First-principles data

Task: estimate the PBEsol ΔSCF on r2SCAN+rVV10 geometries result for a Cl atom (in Cl3Nb; bonded to Nb; accepting an H bond from O; Cl-Nb 2.37 Å) of the adsorbed product of the step O-H* + O-NbCl4* → (O)2NbCl3* + HCl (earlier: NbCl5 binds at O-H and loses Cl as HCl) on amorphous SiO₂ bearing 4.1 OH groups per square nanometer (surface coverage 0.69 nm⁻²) (remark: its lab check passed, but had no case like this; one small patch, and a learned potential made the glass; the surface is metastable, as it has a lower form; the product may have lower forms).
Answer: BE(Cl 2p3/2) relative to E_vac of the surface prior to adsorption (single-line experimental calibration) 204.71 eV

Q: What does r2SCAN ΔSCF on r2SCAN+rVV10 geometries give for a C atom (in C8H25HfN4; bonded to 3 H and N; C-N 1.48 Å; one of 4 alike) of reacted Hf(NMe2)4 (turned into C8H26HfN4O (with H2O from the slab, on Ge and O)) on Ge(100)-(2×1), with one OH and one H on each dimer, and every OH on the same side of the row (coverage 0.78 per nm²) (remark: not checked against measurements; other products may be lower)?
A: The core-level C 1s binding-energy shift relative to C bonded to 3 H and N in gaseous Hf(NMe2)4, a mean over 8 such atoms is -1.01 eV, the ΔBE_initial(C 1s) vs. C bonded to 3 H and N in gas-phase Hf(NMe2)4, 8-atom mean is 0.62 eV and the screening (final-state) component of the C 1s XPS shift relative to the 8-atom average for C bonded to 3 H and N in free Hf[N(CH3)2]4 molecules is -1.63 eV.

Q: What does DD-r2SCAN give for the N–Sc complex (NO–ScZr) in monoclinic ZrO₂ (P2₁/c, monoclinic) (lowest-energy configuration for each charge state) (remark: the spin is unsure; not checked against measurements)?
A: The charge-state transition level (+1/+2) referenced to the VBM is 1.98 eV, the pressure coefficient of the energy separation from the VBM up to the (+2/+1) level is 10 meV/GPa and the pressure coefficient of the depth of the (+2/+1) charge transition level below the conduction band edge is -8 meV/GPa.

Q: What does r2SCAN+rVV10//rev-vdW-DF2 give for the elementary step Ru(acac)3* → Ru(CH₃C(O)CHC(CH₂)O)(acac)2* + H* on Ru(0001) with 5.7 NH nm⁻² preadsorbed (1.59 nm² cell, acac: acetylacetonate) (remark: the same calculation in rev-vdW-DF2 missed its lab check on clean surfaces' barriers)?
A: The forward barrier Ea,fwd, referenced to the adsorbed reactant is 0.14 eV.

Task: estimate the PBEsol on HSE06 geometries result for the F–Zn complex (FO–ZnAl) in corundum (Al₂O₃) (charge -1, spin 1/2, about C1 symmetry, nucleus: Al with 6 O at 1.85 to 1.98 Å, 4.71 Å from the atom with the most spin) (remark: this charge is never the stable one; the isotropic part lacks core polarization).
Answer: isotropic ²⁷Al HFCC 52.5 MHz and b(²⁷Al) = (A∥ − A_iso)/2 1.37 MHz

Task: estimate the r2SCAN+rVV10 result for wurtzite-type BeO with magnesium substituted on 25% of the cation sites (0 GPa, one Be₃₆Mg₁₂O₄₈ quasirandom supercell, spatially uniform +P to −P switching through P6_3/mmc) (remark: not checked against measurements).
Answer: switching barrier Eb 237.9 meV per formula unit and ΔE between final and initial polarization states, E_final − E_initial, with dopants kept on their original sites 7.2 meV per formula unit

Q: What does HSE06 hybrid DFT give for an interstitial Al atom (Alᵢ) in alpha-Si₃N₄ (P31c, trigonal)?
A: The nearest-neighbor Al-N distance (charge state -5) is 1.80 Å.

Q: What does binary-encounter-Bethe (BEB) theory on Hartree-Fock orbitals with an ωB97M-V threshold give for gaseous TaS2 (name: tantalum disulfide) (remark: not checked against measurements)?
A: The electron-impact TICS at 10 eV is 0.376 Å².

Q: What does PBEsol on r2SCAN+rVV10 geometries give for a short-circuited W(110)/Hf₀.₅Zr₀.₅O₂(001)/W(110) capacitor with a polar Pca2_1 film (8 cation planes thick, ordered alloy, bcc W strained to fit the film, single domain, polarization counted from cubic fluorite, with Ga in place of all the outermost cations and 1/2 O removed for each outermost cation at its top interface) (remark: not checked against measurements; an interface reacted; such voltages were far off in lab checks, mostly with the wrong sign)?
A: The built-in voltage Vbi (top minus bottom electron barrier, D = 0) is 0.60 V.

Q: What does G0W0@ωB97X-D3(BJ)//ωB97X-D3(BJ) give for gaseous CH2FCH2F (name: 1,2-difluoroethane)?
A: The binding energy of occupied level 7, counted from the highest, with levels of like energy grouped is 18.3 eV and the binding energy of occupied level 8, counted from the highest, with levels of like energy grouped is 18.3 eV.

Q: What does RPBE give for Ir self-diffusion along the coincidence interface of Ir(111) with β-Si3N4(0001) (25:3 coincidence cell, rotation angle 30°, Si₃N₄ strained by 3.2% and 3.2%) (remark: the same calculation in r2SCAN missed its lab check; an idealized interface)?
A: The Ir vacancy formation energy is 0.25 eV and the Ir self-interstitial atom formation energy is 0.84 eV.

Q: What does PBEsol ΔSCF on HSE06 geometries give for a Si atom (bonded to 3 N at 1.80 to 2.12 Å; 3.4 Å from the defect's centre; 6.3 Å into the amorphous Si3N4 from the other interface) at an N vacancy (charge -2; spin moment 1 μB; 4.6 Å into the amorphous Si3N4 from the interface) in a stack of SiO₂-covered Si₃N₄ (remark: atoms' shifts narrowly missed their lab check; one small model of the interface; the mean of any spin-split line; atoms move off their sites; the frozen core made Si's shifts 12% too large in test molecules)?
A: The Si 2p binding energy shift relative to the average inside the defect-free amorphous Si₃N₄ is -2.34 eV.